Simulation summary

Compound, Symmetry, Method, Mean interband ε″ (800–2500 nm)
monoclinic Sn₂Pd₆Sc, #12, r²SCAN, 42
tetragonal Ag₅Cu₃, #99, r²SCAN, 9.7